formula  space group  case  method  remark  result
wurtzite InP  P63mc  Si on P's site  r2SCAN+rVV10 with HSE06 band edges  -  unpaired electrons (charge 0) 1; unpaired electrons (charge -1) 0.00
Sc<sub>2</sub>In<sub>4</sub>O<sub>9</sub> (scandium indium oxide)  P-3c1  point defect V<sub>O</sub>, 12g (0.04, 0.36, 0.92)  r2SCAN with HSE06 band edges  further charges may be stable  unpaired electrons (charge +2) 0.00; unpaired electrons (charge +1) 1; unpaired electrons (charge 0) 0.00
double perovskite La<sub>2</sub>O<sub>6</sub>PtZn  -  point defect V<sub>Pt</sub>  r2SCAN with HSE06 band edges  further charges may be stable  unpaired electrons (charge +2) 0.00; unpaired electrons (charge 0) 0.00; unpaired electrons (charge -3) 1; unpaired electrons (charge -4) 0.00
BaTe  P63/mmc  La on Ba's site  r2SCAN+rVV10 with HSE06 band edges  further charges may be stable  unpaired electrons (charge +1) 0.00; unpaired electrons (charge 0) 1
CdZn<sub>2</sub>S<sub>3</sub> (cadmium zinc sulfide)  Cc  point defect S<sub>i</sub>  r2SCAN with HSE06 band edges  -  unpaired electrons (charge +1) 1; unpaired electrons (charge 0) 0.00
B-Ta2O5  C2/c  interstitial C  r2SCAN with HSE06 band edges  -  unpaired electrons (charge +4) 0.00; unpaired electrons (charge +2) 0.00; unpaired electrons (charge 0) 0.00; unpaired electrons (charge -1) 1; unpaired electrons (charge -2) 0.00
Cu2ZnSiTe2S2  C2  P on Si's site  r2SCAN with HSE06 band edges  -  unpaired electrons (charge +1) 0.00; unpaired electrons (charge 0) 1; unpaired electrons (charge -1) 0.00
4H-SiC  P63mc  interstitial Ta  r2SCAN with HSE06 band edges  -  unpaired electrons (charge +5) 0.00; unpaired electrons (charge +4) 1; unpaired electrons (charge +3) 0.00; unpaired electrons (charge +2) 1; unpaired electrons (charge 0) 1; unpaired electrons (charge -1) 0.00
ordered MgSe<sub>0.5</sub>S<sub>0.5</sub>  R-3m  point defect V<sub>Se</sub>  r2SCAN with HSE06 band edges  further charges may be stable  unpaired electrons (charge +2) 0.00; unpaired electrons (charge +1) 1; unpaired electrons (charge 0) 0.00
TbAl<sub>3</sub>Cl<sub>12</sub> (terbium aluminum chloride)  P3<sub>1</sub>12  point defect V<sub>Cl</sub>, 6c (0.01, 0.18, 0.51)  r2SCAN+rVV10 with HSE06 band edges  -  unpaired electrons (charge +1) 0.00; unpaired electrons (charge 0) 1; unpaired electrons (charge -1) 0.00
As<sub>4</sub>CdGa<sub>4</sub>Se  R3m  point defect V<sub>As</sub>, 3a (0, 0, 0.05)  r2SCAN with HSE06 band edges  further charges may be stable  unpaired electrons (charge +3) 0.00; unpaired electrons (charge +1) 0.00; unpaired electrons (charge 0) 1; unpaired electrons (charge -1) 0.00
stannite Ag<sub>2</sub>CdGeSe<sub>4</sub>  -  point defect V<sub>Ge</sub>  r2SCAN+rVV10 with HSE06 band edges  further charges may be stable  unpaired electrons (charge +2) 0.00; unpaired electrons (charge +1) 1